DFT results

The reaction SiH2I2(g) → SiH2I* + I* (dissociative adsorption) at the two atoms of one dimer (bare Si and bare Si) on 2×1-reconstructed Si(001), otherwise H-terminated (slab model with a 2.36 nm² lateral cell) was studied in r²SCAN+rVV10 (remark: not checked against measurements), where its adsorption energy prior to reaction, negative for binding equals -0.66 eV and its energy change on going from the separated reactants to the product equals -2.77 eV. Within rev-vdW-DF2, CCHCHCHC(a) → CHCHC(a) + CHC(a) at the Si-terminated NiSi2(111) surface (remark: this method missed its lab check; the surface itself rearranges) is found to have an ETS − EIS, with the adsorbed reactant as initial state of 1.20 eV. an O vacancy near the amorphous Al2O3/β-Ga2O3(-201) interface (6.0 Å into the β-Ga2O3 from interface 2, at a site bonded to 4 Ga) was studied in DFT-HSE06 (remark: one site in one model; a metastable level; this method missed its lab check), where its vertical level above valence band of β-Ga2O3 (charge +1 to +2) equals 2.95 eV, its Franck-Condon shift in the final state of the +1 → +2 charge transition equals 1.13 eV and its ΔQ (+2/+1) equals 3.0 amu^½ Å. the aqueous oxidation of the Si-Si bond of Si(OH)-Si at a corner of a ten-atom cage cut from silicon and capped with H, as on a (111) face (a cluster model of silicon) by HO2⁻ (3 further explicit waters, etchant at 1 mol/L, multistep oxidation) was studied in LC-ωPBE-D3(BJ)/SMD//B3LYP-D4 (remark: this method missed its lab check; the change with temperature is unreliable), where its log10 of the pseudo-first-order Eyring rate constant per bond in s⁻¹ at 80 °C and 1 mol/L etchant equals 4.7.